Computed values

Q: What does diffusion Monte Carlo on cohesion (with LDA's fixed nodes) give for boron subphosphide in R-3m, no. 166?
A: The DMC atomization energy per atom is 5.99 eV/atom.

Task: estimate the DFT-r2SCAN result for GdPt5 in F-43m (remark: the magnetic order is undecided).
Answer: largest local moment 7.04 μ_B, magnetic polarization J 0.79 T, magnitude of the spin polarisation of the Fermi-level density of states 4 % and energy of the lowest non-ferromagnetic order relative to the ferromagnetic state 2 meV per magnetic atom

Task: estimate the DFT-PBE result for AsGd3Rb2S4 in P63/mmc, no. 194.
Answer: magnetization M 0.00 μB/atom

Task: estimate the DFT-r2SCAN result for CaO12Sr3V4 in I4/mmm, no. 139 (remark: the magnetic order is undecided).
Answer: magnetization M 0.00 μB/atom

Q: What does DFT-PBE give for K4P2Zn in R-3m, no. 166?
A: The formation enthalpy is -0.42 eV/atom.

Task: estimate the DFT-r2SCAN result for LiSiON in Pca21.
Answer: computed bandgap energy 6.16 eV

Q: What does DFT-r2SCAN give for Mg2CoH7 in Fm-3m?
A: The formation enthalpy is -0.10 eV/atom.

Experimentally, Co2VAl (Fm-3m) has a saturation moment per atom of 0.412 μB (L2_1/B2, partial B2 disorder).
Q: What does r2SCAN+rVV10 give for Co2VAl in Fm-3m?
A: The magnetization M is 0.50 μB/atom.

Task: estimate the r2SCAN+D4 result for C5H2NBrCl4 in P1, no. 1.
Answer: V/N 18.4 A^3/atom

Task: estimate the DFT-r2SCAN result for CrMnO6Sb in P42nm, no. 102.
Answer: largest local moment 2.46 μ_B, magnetic polarization J 0.00 T and energy of the lowest non-ferromagnetic order relative to the ferromagnetic state -23 meV per magnetic atom

Q: What does r2SCAN+rVV10 give for BiPo2Tl in Fd-3m, no. 227?
A: The magnetization M is 0.00 μB/atom.

Q: What does PET-MAD, harmonic, on a structure that the potential relaxed and DFT didn't give for AgCs2S4Ta in Fddd, no. 70?
A: The lowest zone-center optical phonon frequency (MLIP, imaginary shown as negative) is -4 cm⁻¹, the MLIP highest zone-center phonon frequency without the non-analytical correction is 421 cm⁻¹, the minimum phonon frequency over cell-doubling q-points with a machine-learned interatomic potential (negative values denote imaginary frequencies) is 8 cm⁻¹ and the MLIP maximum phonon frequency is 421 cm⁻¹.